Task: estimate the r2SCAN+rVV10 result for As2S3O12 (P21/c).
Answer: electron DOS mass mde 2.9 m0, electron effective density of states (Nc) at 300 K 1.3e+20 per cm³, energy of the next conduction band above the lowest one 0.00 eV, valence-band hole effective mass 6.4 m0, hole DOS effective mass 5.3 m0 and hole effective density of states (Nv) at 300 K 3.1e+20 per cm³

Task: estimate the r2SCAN+U result for SrFe(PO4)2 (P-1).
Answer: electron DOS mass mde 8.4 m0, electron effective density of states (Nc) at 300 K 6.1e+20 per cm³, splitting between the lowest CB and the next like-spin CB 0.11 eV, valence-band hole effective mass 18 m0, hole DOS effective mass 9.3 m0 and hole effective density of states (Nv) at 300 K 7.1e+20 per cm³

Q: What does r2SCAN+rVV10 give for Na3Li3HgBr8 (R-3m)?
A: The electron DOS mass mde is 0.42 m0, the electron effective density of states (Nc) at 300 K is 6.9e+18 per cm³, the energy of the next conduction band above the lowest one is 2.91 eV, the valence-band hole effective mass is 1.9 m0, the hole DOS effective mass is 8.3 m0 and the hole effective density of states (Nv) at 300 K is 6e+20 per cm³.

Q: What does r2SCAN+rVV10 give for SrZn2Cl6 (C2/c)?
A: The electron DOS mass mde is 0.46 m0, the electron effective density of states (Nc) at 300 K is 7.8e+18 per cm³, the energy of the next conduction band above the lowest one is 0.85 eV, the valence-band hole effective mass is 6.0 m0, the hole DOS effective mass is 4.9 m0 and the hole effective density of states (Nv) at 300 K is 2.7e+20 per cm³.

Task: estimate the r2SCAN result for Na8TiP4 (Fd-3m).
Answer: electron DOS mass mde 12 m0, electron effective density of states (Nc) at 300 K 1e+21 per cm³, energy of the next conduction band above the lowest one 0.00 eV, valence-band hole effective mass 1.6 m0, hole DOS effective mass 3.0 m0 and hole effective density of states (Nv) at 300 K 1.3e+20 per cm³

Task: estimate the r2SCAN+U+rVV10 result for K6VBr8 (Fm-3m).
Answer: electron DOS mass mde 1.9 m0, electron effective density of states (Nc) at 300 K 6.7e+19 per cm³, splitting between the lowest CB and the next like-spin CB 0.20 eV, separation between the spin-up and spin-down conduction band minima 0.22 eV, valence-band hole effective mass 28 m0 and hole DOS effective mass 17 m0

Task: estimate the r2SCAN+U result for Fe2AlO4 (P4122).
Answer: electron DOS mass mde 4.6 m0, electron effective density of states (Nc) at 300 K 2.5e+20 per cm³, splitting between the lowest CB and the next like-spin CB 0.05 eV, separation between the spin-up and spin-down conduction band minima 2.00 eV, valence-band hole effective mass 4.6 m0 and hole DOS effective mass 3.8 m0

Task: estimate the r2SCAN result for Sc2Se3 (C2/c).
Answer: electron DOS mass mde 0.59 m0, electron effective density of states (Nc) at 300 K 1.1e+19 per cm³, energy of the next conduction band above the lowest one 0.91 eV, valence-band hole effective mass 0.42 m0, hole DOS effective mass 0.45 m0 and hole effective density of states (Nv) at 300 K 7.7e+18 per cm³

Q: What does r2SCAN+rVV10 give for C6H14ClNO6 (P21)?
A: The electron DOS mass mde is 11 m0, the electron effective density of states (Nc) at 300 K is 8.7e+20 per cm³, the energy of the next conduction band above the lowest one is 0.00 eV, the valence-band hole effective mass is 22 m0, the hole DOS effective mass is 13 m0 and the hole effective density of states (Nv) at 300 K is 1.2e+21 per cm³.

Task: estimate the r2SCAN result for Ag2GaSbS4 (Pmn21).
Answer: electron DOS mass mde 0.78 m0, electron effective density of states (Nc) at 300 K 1.7e+19 per cm³, energy of the next conduction band above the lowest one 0.05 eV, valence-band hole effective mass 0.92 m0, hole DOS effective mass 1.3 m0 and hole effective density of states (Nv) at 300 K 3.6e+19 per cm³

Q: What does r2SCAN give for Rb2SrV4O12 (P4/nbm)?
A: The electron DOS mass mde is 3.9 m0, the electron effective density of states (Nc) at 300 K is 1.9e+20 per cm³, the energy of the next conduction band above the lowest one is 0.00 eV, the valence-band hole effective mass is 5.5 m0, the hole DOS effective mass is 5.4 m0 and the hole effective density of states (Nv) at 300 K is 3.2e+20 per cm³.

Task: estimate the r2SCAN result for InZr2(PO4)3 (R-3c).
Answer: electron DOS mass mde 11 m0, electron effective density of states (Nc) at 300 K 9.3e+20 per cm³, energy of the next conduction band above the lowest one 0.00 eV, valence-band hole effective mass 12 m0, hole DOS effective mass 13 m0 and hole effective density of states (Nv) at 300 K 1.2e+21 per cm³

Task: estimate the r2SCAN+rVV10 result for Ag2MgBr4 (I-42m).
Answer: electron DOS mass mde 0.31 m0, electron effective density of states (Nc) at 300 K 4.3e+18 per cm³, energy of the next conduction band above the lowest one 2.57 eV, valence-band hole effective mass 2.2 m0, hole DOS effective mass 3.3 m0 and hole effective density of states (Nv) at 300 K 1.5e+20 per cm³

Task: estimate the r2SCAN result for Y2MnO2Se2 (P-4m2).
Answer: electron DOS mass mde 3.0 m0, electron effective density of states (Nc) at 300 K 1.3e+20 per cm³, splitting between the lowest CB and the next like-spin CB 0.13 eV, valence-band hole effective mass 1.3 m0, hole DOS effective mass 2.6 m0 and hole effective density of states (Nv) at 300 K 1.1e+20 per cm³

Task: estimate the r2SCAN+U result for Mg2Mn3O7 (P-1).
Answer: electron DOS mass mde 1.3 m0, electron effective density of states (Nc) at 300 K 3.7e+19 per cm³, splitting between the lowest CB and the next like-spin CB 0.19 eV, valence-band hole effective mass 6.8 m0, hole DOS effective mass 6.2 m0 and hole effective density of states (Nv) at 300 K 3.9e+20 per cm³

Q: What does r2SCAN give for Cs2MgBe2S4 (C2/m)?
A: The electron DOS mass mde is 0.83 m0, the electron effective density of states (Nc) at 300 K is 1.9e+19 per cm³, the energy of the next conduction band above the lowest one is 0.41 eV, the valence-band hole effective mass is 1.2 m0, the hole DOS effective mass is 4.2 m0 and the hole effective density of states (Nv) at 300 K is 2.1e+20 per cm³.

Q: What does r2SCAN+rVV10 give for Tl2CdNpCl8 (P2/m)?
A: The electron DOS mass mde is 6.9 m0, the electron effective density of states (Nc) at 300 K is 4.5e+20 per cm³, the splitting between the lowest CB and the next like-spin CB is 0.00 eV, the separation between the spin-up and spin-down conduction band minima is 0.57 eV, the valence-band hole effective mass is 2.2 m0 and the hole DOS effective mass is 1.5 m0.

Q: What does r2SCAN+rVV10 give for C36H29N3O8 (P1)?
A: The electron DOS mass mde is 2.7 m0, the electron effective density of states (Nc) at 300 K is 1.1e+20 per cm³, the energy of the next conduction band above the lowest one is 1.73 eV, the hole DOS effective mass is 17 m0, the hole effective density of states (Nv) at 300 K is 1.7e+21 per cm³ and the E(VB) − E(VB−1) is 0.17 eV.

Q: What does r2SCAN+rVV10 give for C6H10CuLi2O11 (P-1)?
A: The electron DOS mass mde is 15 m0, the electron effective density of states (Nc) at 300 K is 1.5e+21 per cm³, the splitting between the lowest CB and the next like-spin CB is 0.00 eV, the separation between the spin-up and spin-down conduction band minima is 2.38 eV, the valence-band hole effective mass is 49 m0 and the hole DOS effective mass is 19 m0.

Task: estimate the r2SCAN result for SrHg(SeO3)2 (R-3).
Answer: electron DOS mass mde 1.9 m0, electron effective density of states (Nc) at 300 K 6.5e+19 per cm³, energy of the next conduction band above the lowest one 2.31 eV, valence-band hole effective mass 2.2 m0, hole DOS effective mass 2.9 m0 and hole effective density of states (Nv) at 300 K 1.3e+20 per cm³

Q: What does r2SCAN+U give for V4OF11 (P1)?
A: The electron DOS mass mde is 4.6 m0, the electron effective density of states (Nc) at 300 K is 2.5e+20 per cm³, the splitting between the lowest CB and the next like-spin CB is 0.21 eV, the separation between the spin-up and spin-down conduction band minima is 1.16 eV, the valence-band hole effective mass is 11 m0 and the hole DOS effective mass is 4.2 m0.

Q: What does r2SCAN give for Rb2B4O7 (P-1)?
A: The electron DOS mass mde is 0.59 m0, the electron effective density of states (Nc) at 300 K is 1.1e+19 per cm³, the energy of the next conduction band above the lowest one is 0.89 eV, the valence-band hole effective mass is 15 m0, the hole DOS effective mass is 16 m0 and the hole effective density of states (Nv) at 300 K is 1.5e+21 per cm³.

Q: What does r2SCAN+rVV10 give for InSbO3 (R-3)?
A: The electron DOS mass mde is 5.3 m0, the electron effective density of states (Nc) at 300 K is 3.1e+20 per cm³, the energy of the next conduction band above the lowest one is 0.42 eV, the valence-band hole effective mass is 2.6 m0, the hole DOS effective mass is 8.3 m0 and the hole effective density of states (Nv) at 300 K is 6e+20 per cm³.

Q: What does r2SCAN+rVV10 give for monoclinic KPb2Br5?
A: The electron DOS mass mde is 2.8 m0, the electron effective density of states (Nc) at 300 K is 1.2e+20 per cm³, the energy of the next conduction band above the lowest one is 0.00 eV, the valence-band hole effective mass is 1.9 m0, the hole DOS effective mass is 2.9 m0 and the hole effective density of states (Nv) at 300 K is 1.3e+20 per cm³.

Q: What does r2SCAN+rVV10 give for C8H14O10 (P21/c)?
A: The electron DOS mass mde is 13 m0, the electron effective density of states (Nc) at 300 K is 1.2e+21 per cm³, the energy of the next conduction band above the lowest one is 0.00 eV, the valence-band hole effective mass is 17 m0, the hole DOS effective mass is 15 m0 and the hole effective density of states (Nv) at 300 K is 1.4e+21 per cm³.

Q: What does r2SCAN+U give for FeP2O6 (C2/c)?
A: The electron DOS mass mde is 14 m0, the electron effective density of states (Nc) at 300 K is 1.3e+21 per cm³, the splitting between the lowest CB and the next like-spin CB is 0.00 eV, the valence-band hole effective mass is 20 m0, the hole DOS effective mass is 13 m0 and the hole effective density of states (Nv) at 300 K is 1.2e+21 per cm³.

Q: What does r2SCAN+rVV10 give for Cs2TeS2 (Cmc21)?
A: The electron DOS mass mde is 1.4 m0, the electron effective density of states (Nc) at 300 K is 4.3e+19 per cm³, the energy of the next conduction band above the lowest one is 0.25 eV, the valence-band hole effective mass is 2.9 m0, the hole DOS effective mass is 3.7 m0 and the hole effective density of states (Nv) at 300 K is 1.8e+20 per cm³.

Q: What does r2SCAN give for alpha-Zn3P2?
A: The electron DOS mass mde is 0.20 m0, the electron effective density of states (Nc) at 300 K is 2.3e+18 per cm³, the energy of the next conduction band above the lowest one is 0.05 eV, the valence-band hole effective mass is 0.43 m0, the hole DOS effective mass is 1.4 m0 and the hole effective density of states (Nv) at 300 K is 4.1e+19 per cm³.

Task: estimate the r2SCAN result for SrPbGeO5 (C2/c).
Answer: electron DOS mass mde 0.40 m0, electron effective density of states (Nc) at 300 K 6.3e+18 per cm³, energy of the next conduction band above the lowest one 2.49 eV, valence-band hole effective mass 2.2 m0, hole DOS effective mass 5.4 m0 and hole effective density of states (Nv) at 300 K 3.2e+20 per cm³

Task: estimate the r2SCAN+rVV10 result for Tl3Ce3NpSe8 (R-3m).
Answer: electron DOS mass mde 7.8 m0, electron effective density of states (Nc) at 300 K 5.4e+20 per cm³, splitting between the lowest CB and the next like-spin CB 0.01 eV, separation between the spin-up and spin-down conduction band minima 0.85 eV, hole DOS effective mass 22 m0 and hole effective density of states (Nv) at 300 K 2.5e+21 per cm³

Task: estimate the r2SCAN+U result for AgNiIrF6 (P-31c).
Answer: electron DOS mass mde 0.57 m0, electron effective density of states (Nc) at 300 K 1.1e+19 per cm³, splitting between the lowest CB and the next like-spin CB 0.53 eV, valence-band hole effective mass 7.9 m0, hole DOS effective mass 11 m0 and hole effective density of states (Nv) at 300 K 9.8e+20 per cm³

Task: estimate the r2SCAN result for Na3Eu(CO3)3 (Ama2).
Answer: electron DOS mass mde 7.8 m0, electron effective density of states (Nc) at 300 K 5.4e+20 per cm³, splitting between the lowest CB and the next like-spin CB 0.00 eV, separation between the spin-up and spin-down conduction band minima 3.99 eV, valence-band hole effective mass 7.6 m0 and hole DOS effective mass 3.7 m0